{"formula": "Si(100)-(2×1) passivated with one H per dimer atom (two per dimer)", "case": "etch step (*Si)SiF3 + HF(g) → *SiH + SiF4(g) (HF breaking the last Si-Si back bond; once the site has reacted with 2 HF), 1.18 nm² surface cell", "xc": "transition-state theory on ωB97M-V//r²SCAN+rVV10 with a CCSD(T) cluster correction", "remark": "r2SCAN+rVV10 missed its lab check on barriers", "log10 r (r in s⁻¹ per free site) from the gas phase at 1 Torr, 25 °C": -22.8, "log10 r (r in s⁻¹ per free site) from the gas phase at 1 Torr, 250 °C": -12.0, "log10 r (r in s⁻¹ per free site) from the gas phase at 1 Torr, 600 °C": -6.1, "log10 k (k in s⁻¹) at 25 °C, starting from the adsorbed state": -16.9, "log10 k (k in s⁻¹) at 250 °C, starting from the adsorbed state": -4.7}
{"formula": "amorphous SiO2 with 4.1 F per nm²", "case": "ligand transfer F* + BCl3 → Cl* + BFCl2, which hands Cl to a top Si atom (originally bonded to 3 O and 1 F), 1.45 nm² cell", "xc": "transition-state theory on rev-vdW-DF2//r²SCAN+rVV10", "remark": "r2SCAN+rVV10 missed its lab check on barriers; one patch of a glass that a learned potential made", "log10 r (r in s⁻¹ per free site) from the gas phase at 1 Torr, 150 °C": -13.6, "log10 r (r in s⁻¹ per free site) from the gas phase at 1 Torr, 250 °C": -10.8, "log10 r (r in s⁻¹ per free site) from the gas phase at 1 Torr, 350 °C": -8.9, "log10 k (k in s⁻¹) at 150 °C, starting from the adsorbed state": -6.7, "log10 k (k in s⁻¹) at 250 °C, starting from the adsorbed state": -3.3, "log10 k (k in s⁻¹) at 350 °C, starting from the adsorbed state": -0.9}